DFT results

DFT (r2SCAN) run on monoclinic Nb2Ru7 (C2/m) finished: density of states within about 0.2 eV of the Fermi level = 1.134 states/eV per atom
DFT-PBEsol run on orthorhombic AlGeLaPt (Cmcm), [010] axis strained uniaxially by -1% finished: density of states within about 0.2 eV of the Fermi level = 0.626 states/eV per atom, energy relative to the unstrained cell = 0.603 meV/atom, uniaxial stress, positive in tension = -0.937 GPa
SOGGA run on CaPt2GaSi (P4/nmm) finished: density of states within about 0.2 eV of the Fermi level = 0.558 states/eV per atom
DFT-PBEsol run on Ti2ZnGa (P4/mmm), +1.2% biaxial strain in the (001) plane finished: density of states within about 0.2 eV of the Fermi level = 0.898 states/eV per atom, mean Fermi velocity = 2.471 10⁵ m/s, energy relative to the unstrained cell = 1.269 meV/atom, mean in-plane stress, positive in tension = 1.289 GPa
DFT (r2SCAN) run on rhombohedral AlNiO3 (R3c) finished: density of states within about 0.2 eV of the Fermi level = 0.186 states/eV per atom, shear modulus (Hill average) = 114.6 GPa, Young's modulus (Hill average) = 297.2 GPa, elastic constant C11 = 406.6 GPa, elastic constant C12 = 180.5 GPa, elastic constant C13 = 152.4 GPa
DFT-PBEsol run on tetragonal Ge2MoZr2 (P4/mbm), +2% (100) biaxial strain (remark: doubtful: the k-mesh, or the interpolation on it, may be too coarse) finished: density of states within about 0.2 eV of the Fermi level = 0.319 states/eV per atom
TASK run on tetragonal CoIn2Sc3 (P4/mmm), 5 GPa finished: density of states within about 0.2 eV of the Fermi level = 0.358 states/eV per atom, spin polarisation near the Fermi level = -20.21 %
DFT (r2SCAN) run on tetragonal CuGe4Se3Te2 (I4mm), 1 GPa finished: density of states within about 0.2 eV of the Fermi level = 0.372 states/eV per atom
r2SCAN+SOC run on Ti3Ga3Al2 (Pmmm) finished: density of states within about 0.2 eV of the Fermi level = 0.491 states/eV per atom
DFT (r2SCAN) run on tetragonal Ga3LaZn (I-4m2), applied [100]–[001] shear of +5.4% finished: density of states within about 0.2 eV of the Fermi level = 0.222 states/eV per atom, energy relative to the unstrained cell = 6.117 meV/atom, shear stress = 2.429 GPa
optB88-vdW run on tetragonal Co5Ta4Ti (P4/mmm) finished: density of states within about 0.2 eV of the Fermi level = 0.982 states/eV per atom
r2SCAN+rVV10 run on orthorhombic Fe7Ni (Pmmm), -2.25% (001) biaxial strain finished: density of states within about 0.2 eV of the Fermi level = 0.513 states/eV per atom, spin polarisation near the Fermi level = -49.18 %, largest spin moment on one atom = 3.006 μB